Simulation summary

At the PBEsol level, Si on C's site in C (space group Fd-3m) (neutral) shows an on-site force constant of Si (in any direction) of 50.0 eV/Å². According to HSE06, Zn-site Si in zincite (ZnO) (charge +2) has an on-site force constant of Si (softest direction) of 38.9 eV/Å², an on-site force constant of Si (intermediate direction) of 40.2 eV/Å² and an on-site force constant of Si (stiffest direction) of 40.2 eV/Å². According to r2SCAN, Ga-site Si in 3C-GaP (charge +1) has an on-site force constant of Si (in any direction) of 14.1 eV/Å². According to PBEsol, Sb-site Si in cubic AlSb (charge -1) has an on-site force constant of Si (in any direction) of 10.0 eV/Å². At the r2SCAN level, a Si interstitial in hexagonal GaN (charge +4) shows an on-site force constant of Si (softest direction) of 26.6 eV/Å², an on-site force constant of Si (intermediate direction) of 28.1 eV/Å² and an on-site force constant of Si (stiffest direction) of 39.3 eV/Å².